Calculated properties

We ran r2SCAN on interstitial H in a stack of amorphous SiO2 between Mo(110) electrodes with 1.8 more O per nm² (1.0 Å from the electrode's outer plane at interface 1, 8.9×10¹³ per cm²) (remark: one site in one model) and found that its number of Bader electrons that the electrode gains from the defect is -0.45, its length of the H atom's shortest bond, to Mo is 1.92 Å and its Bader charge of the H atom is -0.47 e.

We ran PBEsol ΔSCF on r2SCAN+rVV10 geometries on a Hf atom (bonded to 4 O, and to O of the surface) of intact adsorbed Hf(OiPr)4 on OH-terminated α-cristobalite SiO2(101) bearing 4.9 single Si–OH groups per square nanometer (adsorbed at a surface density of 0.61 × 10¹⁴ per cm²) (remark: its lab check passed, but had no case like this; its calibration, in a metal, may not carry over; at best metastable, as a reacted form is lower; less sure for a transition metal in a compound) and found that its core-level Hf 4f7/2 binding energy (from the vacuum level of the adsorbate-free surface, calibrated to one measured line) is 20.98 eV.

When the reaction CH3CCH(a) → CH3CC(a) + H(a) on IrSi(011), Si termination, b < a < c axis convention is calculated with optB88-vdW//rev-vdW-DF2 (remark: not checked against measurements), the reaction energy (each species adsorbed separately) is 0.55 eV.

When SF4 adsorbed on the fluorinated m-HfO2(-111) surface with a surface F density of 18.3 nm⁻² (molecular adsorbate, areal density 0.76 nm⁻²) is calculated with HSE06-D3//r2SCAN+rVV10 (remark: not checked against measurements; partly dissociated, with a bond stretched by over 18%; the surface is metastable, as it has a lower form; at best metastable, as a reacted form is lower in r2SCAN+rVV10; a bond of the surface opens), the adsorption energy (negative if bound) is -0.88 eV.